near-interfacial V_O defect with one H atom added, a-Al₂O₃ on a-InGaZnO₄, z = 5.1 Å into amorphous Al₂O₃, with z = 0 at interface 2 by r2SCAN (remark: one site in one model; the passivant doesn't stay bonded at the defect; its depth differs with its charge; this method missed its lab check) -> O-H bond length (charge state +3) 0.967 Å, harmonic O-H stretch wavenumber (charge state +3) 3707 cm-1, anharmonic O-H stretch wavenumber (charge state +3) 3522 cm-1, harmonic O-D stretch wavenumber (charge state +3) 2698 cm-1, anharmonic O-D stretch wavenumber (charge state +3) 2600 cm-1